First-principles data

Task: estimate the DFT-PBEsol result for the B step edge (close-packed, triangular microfacet) on the (111) face of cobalt (Fm3̄m) (no reconstruction, monolayer-high, from the (553) vicinal surface with 9.2 Å wide terraces).
Answer: E_step(unrelaxed) − E_step(relaxed) per step period 37 meV, number of missing neighbors within 2.94 Å per step period, in excess of those of the terraces 2, step-edge repeat length 2.45 Å and h_step 2.00 Å